Simulation summary

Formula & Symmetry & System & Theory & Result \\
\hline
InNi2Ti2 & P42/mnm & - & DFT-PBE & volume per atom 15.0 Å3/atom \\
PdPt5Ge2Si & Amm2 & +1.6% biaxial strain in the (001) plane & DFT-PBEsol & unit cell dimension a 3.618 angstrom; length of lattice vector b 11.58 angstrom; c-axis lattice parameter 6.439 angstrom; calculated density 15.46 g/cm3; average nearest-neighbor distance ⟨dNN⟩ 2.475 angstrom; shortest bond length from Pd to its first coordination sphere 2.485 angstrom \\